DFT results

Li4GaGe3 in P4/mmm, No. 123; r2SCAN meta-GGA; density: 4.23 g/cm³; energy above competing phases: 70 meV/atom; cohesive energy: 2.87 eV/atom; states at Fermi level: 0.27 per eV per atom